Simulation summary

| compound | symmetry | functional | volume [Å³ per atom] |
|---|---|---|---|
| Ta6FeMn2O18 | C2/m, No. 12 | r²SCAN+U | 11.8 |